{"compound": "short-circuited Mo(110)/wurtzite Al₀.₆₇Sc₀.₃₃N(0001)/Mo(110) capacitor", "system": "8 cation planes thick, ordered alloy with zigzag chains of the rarer cation, bcc Mo strained to fit the film, abrupt single-domain model, with Ta in place of the metal of the electrode's first plane at its top interface, polarized toward the top interface, at the interface that the polarization points away from", "method": "r2SCAN+rVV10", "remark": "not checked against measurements", "areal density of contacts from the film's Sc to the electrode's Mo [per nm²]": 15.7, "shortest length of contacts from the film's Sc to the electrode's Mo [Å]": 2.74, "mean length of contacts from the film's Sc to the electrode's Mo [Å]": 3.28}